Calculated properties

normal Zn-O bond near the interface of a-HfO2 on a-In3GaZn2O8, 0.4 Å into the amorphous HfO2 from interface 2, total charge 0, reaction: Zn-O + H2 → Zn-H + H-O | RPBE + transition-state theory with a kT/h prefactor (remark: one path at one site in one model; the bonds that change differ from those named; not checked against measurements) | log10 of the zero-point-corrected forward rate per second (at 125 °C) 4.3 | log10 of the zero-point-corrected forward rate per second (at 400 °C) 8.0 | log10 of the zero-point-corrected reverse rate per second (at 125 °C) 6.3 | log10 of the zero-point-corrected reverse rate per second (at 400 °C) 9.2
gaseous WF, name: tungsten monofluoride | ωB97M-V//ωB97X-D3(BJ) (remark: not checked against measurements; includes a large, rough spin-orbit shift) | vertical ionization energy 8.18 eV | adiabatic ionization energy 7.97 eV
interstitial F in a stack of a-SiO2 between Ru(0001) electrodes, O-enriched by 1.1 per nm², d = 1.7 Å from the electrode's outermost plane, interface 1, 10.5×10¹³ cm^-2 | GGA-PBEsol (remark: one site in one model; only its sign was checked against measurements) | shift of the electron barrier (positive if the effective work function rises) 0.08 eV
Al in place of Zr paired with a vacancy of O at the 180° domain wall on (010) in polar orthorhombic (Pca21) ZrO2, with the tetragonal pattern kept and the polar layers in register, charge +1, defect at (0, 0, 0) and (-0.25, -0.25, 0.25) of the non-polar parent's cell, 3-fold O site, one defect per 54 Å² of wall, wall moving with oxygen staying in its cation tetrahedron | HSE06 on r2SCAN+rVV10 geometries (remark: not checked against measurements) | barrier for the same area of wall without the defect 0.041 eV
bare monoclinic WO3(001) substrate, ordered monolayer of the phosphonic acid C4H11O3P (R-PO(OH)2 → RPO3H* + H*, R = butyl, H* on a surface anion) | rev-vdW-DF2 (remark: this kind of calculation missed its lab check; at one density or more, protons moved, so the layer isn't quite the equation's product) | packing density with the lowest energy per molecule (out of 1.84 and 3.69) 1.84 molecules/nm²
RhB [P63/mmc] | TASK (remark: not checked against measurements) | product ρλ of resistivity and mean free path (constant mean free path, along a) 22.1 ×10⁻¹⁶ Ω m² | product ρλ of resistivity and mean free path (constant mean free path, along c) 13.5 ×10⁻¹⁶ Ω m² | product ρλ of resistivity and mean free path (constant mean free path, averaged over directions) 18.3 ×10⁻¹⁶ Ω m²
substitutional O at the Ni site 4.3 Å below the Al-terminated NiAl(100) surface, relaxed O position: off-site | RPBE on rescaled rev-vdW-DF2 geometries (remark: the same calculation in rev-vdW-DF2 missed its lab check on pure metals; the clean slab may be magnetic) | substitution energy (O taken from gaseous H2O minus H2, Ni returned to ferromagnetic solid Ni) 1.54 eV
MoCl2* → MoCl* + Cl* on the Si-terminated tetragonal MoSi2(112) surface | rev-vdW-DF2 | Mo-Cl distance in the transition state (breaking bond) 2.90 Å | magnitude of the transition state's imaginary frequency (rigid slab) 98 cm-1 | net Bader charge on the adsorbate in the transition state -0.87 e | zero-point correction to the forward barrier -0.02 eV
rearranged form of amorphous SiO2 with F, one impact of a neutral 25 eV Ar atom, incident along the normal, on a line that passes 0.81 Å from F at the top and 1.47 Å from Si 1.3 Å below the top, slab at 0 K, depths below the host's highest atom, negative above it | r2SCAN molecular dynamics (remark: the total energy wasn't well conserved; one trajectory, not a mean; a learned potential made the glass) | gain in potential energy (at 564.2 fs) 7.46 eV
4H-SiC [P63mc], Ag interstitial, spin-polarized, total moment 1 μB at charge state 0 and 0 μB at charge state -1, not the lowest-energy structure but a metastable one at charge state -1 | r²SCAN (remark: one charge is never the lowest (negative U); such energies were too low in their lab check) | vertical photoionization energy (electron release from charge -1) 0.87 eV | vertical emission energy if radiative (hole capture at charge -1) 1.73 eV | vertical photoionization energy (hole release from charge 0) 2.59 eV
Si(100)-(2×1) with H-Si-Si-H surface dimers, reaction Si-H* + MgCp2 → Si-Mg(C5H5)* + CpH (ligand exchange on a hydrogen-ended surface), A = 1.18 nm² per surface cell | RPBE//r2SCAN+rVV10 (remark: not checked against measurements) | adsorption energy before reaction (negative if bound) 0.35 eV | reaction energy (from the separated reactants to the separated products) 0.56 eV | reaction energy (from the separated reactants to the adsorbed products, before desorption) 1.11 eV | desorption energy of the gaseous product -0.54 eV
Zr [P63/mmc], zirconium vacancy at the (0001) I2 stacking fault | RPBE on r2SCAN geometries (remark: not checked against measurements) | segregation energy (on the site nearest the fault plane, negative if bound) 0.037 eV | segregation energy (on the lowest site near the fault, negative if bound) -0.057 eV
orthorhombic OsB2 [Pmmn], at the r2SCAN equilibrium geometry, lattice constants ordered a < c < b | r2SCAN+SOC + Boltzmann transport with a constant mean free path (remark: not checked against measurements) | transverse orbital magnetoresistance Δρ/ρ (averaged over three axes, with field times mean free path at 100 T nm) 0.49 % | transverse orbital magnetoresistance Δρ/ρ (averaged over three axes, with field times mean free path at 1000 T nm) 24 % | longitudinal orbital magnetoresistance Δρ/ρ (averaged over three axes, with field times mean free path at 100 T nm) 0.14 % | longitudinal orbital magnetoresistance Δρ/ρ (averaged over three axes, with field times mean free path at 1000 T nm) 6.2 %
O adatom on Cu(100) | r2SCAN+rVV10 (remark: this method missed its lab check on barriers) | hopping diffusion barrier in the easiest direction 0.927 eV
the Σ97 (940)[001] symmetric tilt grain boundary in fcc Al | PBEsol + Landauer transport (remark: the same calculation in r2SCAN missed its lab check) | specific resistance 0.367 fΩ m² | mean electron reflection probability 35.5 % | Landauer conductance per area 0.9672 ×10¹⁵ S/m²
monoclinic HfO2, N interstitial, total magnetic moment 1 μB for q = -2 and 0 μB for q = -3 | r²SCAN (remark: one charge is never the lowest (negative U); the same atoms are lower as another defect) | mass-weighted displacement ΔQ between the charge states (-2/-3) 7.42 amu^½ Å | largest displacement of an atom between the charge states (-2/-3) 0.46 Å